{"compound": "ordered SnSe0.5Te0.5", "space_group": "Pmn2_1, #31", "system": "with the lattice vectors of Ge2SeTe", "method": "LDA", "calculated energy gap [eV]": 0.00}
{"compound": "ordered ZnS0.25Se0.5Te0.25", "space_group": "I-4, #82", "method": "PBE", "calculated energy gap [eV]": 1.15}